## GaMe3 adsorbed on Ge(100)-(2×1), with one Cl on each dimer atom, coverage 0.78 per nm², intact
r2SCAN+rVV10 results
remark: at best metastable, as a reacted form is lower in r2SCAN+rVV10
shortest nonbonded distance from adsorbate Ga to surface Cl: 3.03 Å

## GaMe3 adsorbed on Si(111), with one Cl on each top Si atom, coverage 0.87 per nm², intact
r2SCAN+rVV10 results
shortest nonbonded distance from adsorbate Ga to surface Cl: 3.64 Å